DFT results

## Rb₂PbCl₄ (No. 12)
PET-OMat-S (machine-learned potential) results
remark: doubtful: it relaxed to a cell whose proportions differ from the given one's by over 8%
formation enthalpy: -1.78 eV/atom